Simulation summary

| compound | symmetry | case | theory | result |
|---|---|---|---|---|
| BeCu₂HfTe₄ | No. 82 | - | PBEsol | atomic volume 26.3 Å^3/atom |
| Sn₃Ge₁₂C | No. 156 | - | BLYP | theoretical VBM–CBM gap 0.00 eV |
| ScHf₃C₂S₂ | No. 156 | - | MS2 | theoretical VBM–CBM gap 0.00 eV |
| Ca₂TiSnPN₃ | No. 6 | -2.4% (001) biaxial strain | PBEsol | density of states N(E) averaged over approximately EF ± 0.2 eV 0.109 states/eV per atom; ΔE vs. the undeformed cell 11.57 meV/atom; avg. in-plane stress (+ = tension) -5.103 GPa |